## amorphous InGaZnO4 (cooled at 3 K/ps), Ga atom (bonded to 4 O; 3.87 Å from the defect) at an O vacancy (charge 0; the missing O was bonded to 2 In and 1 Zn; nearest metals Zn at 1.6 Å, In at 1.9 Å, In at 1.9 Å, Ga at 3.3 Å and Zn at 3.6 Å)
LAK on r²SCAN geometries results
remark: such values missed their lab check; a learned potential made the glass
quadrupole interaction constant C_Q of the ⁷¹Ga nucleus: -10.3 MHz